DFT results

With transition-state theory on optB88-vdW//r2SCAN+rVV10, we obtain for the reaction Ru(tmm)(CO)3 → Ru(tmm)(CO)2* + CO* (Ru(tmm)(CO)3 = tricarbonyl(trimethylenemethane)ruthenium) at a full inhibitor layer of aniline (bound by aniline → C6H6N* + H*; 2.7 per nm²) on clean (010) surface of orthorhombic NiSi (Pnma, b < a and b < c) (1.13 nm² supercell, gas pressure 10 Pa) (remark: not checked against measurements; from a constrained structure, not a true saddle; the product can fall back, so it assumes a further step that takes 1 s; the slab has a lower form; with estimated vibrations) a log10(r_net / s⁻¹) per site at 150 °C, competing reactions neglected of -19.5, a log10(r_net / s⁻¹) per site at 250 °C, competing reactions neglected of -18.8 and a log10(r_net / s⁻¹) per site at 350 °C, competing reactions neglected of -18.3.
Calculations on Ti(CH3)Cl2* → TiCl2* + CH3* on the Si-terminated C49-TiSi2(021) surface (a < c < b) with optB88-vdW//rev-vdW-DF2 (remark: this method puts whole depositions too far uphill; the surface itself rearranges) yield a reaction energy with each species adsorbed separately of -0.63 eV.